Calculated properties

Task: estimate the ωB97X-D3(BJ) result for gaseous ZrCl3 (name: zirconium trichloride).
Answer: Zr-Cl distance (center to ligand) 2.330 Å and Cl-Zr-Cl angle 120 degrees

Q: What does ωB97X-D3(BJ) give for gaseous ZrClBr2⁺ (singlet, cation of: dibromochlorozirconium)?
A: The Zr-Cl distance is 2.250 Å, the Zr-Br distance (center to ligand) is 2.390 Å, the Br-Zr-Br angle is 110 degrees and the Br-Zr-Cl angle is 110 degrees.